First-principles data

At the PBEsol level, hexagonal YAlO3 (P63/mmc) (at 4 GPa) shows a relative enthalpy ΔH vs. the R32 polymorph of -131.6 meV/atom.